LAK on r2SCAN geometries run on InGaZnO4 (amorphous, low density, 5.24 g/cm³), Ga atom (bonded to 4 O at 1.83 to 1.92 Å), defect-free, quenched sample 6 (remark: such values missed their lab check; a learned potential made the glass; the sign means little, as η is near 1) finished: quadrupole coupling C_Q of ⁷¹Ga = 13.2 MHz
HSE06 on r2SCAN geometries run on amorphous Ga-Zn oxide (Ga:Zn = 1:1), Ga atom (bonded to 4 O; 2.96 Å from the defect) at interstitial H (charge -1; as H on metal; nearest metals Ga at 1.6 Å, Ga at 2.2 Å, Ga at 3.0 Å, Zn at 3.1 Å and Zn at 3.3 Å) (remark: such values missed their lab check; a learned potential made the glass; usually not the lowest form at this charge) finished: quadrupole coupling C_Q of ⁷¹Ga = 24.6 MHz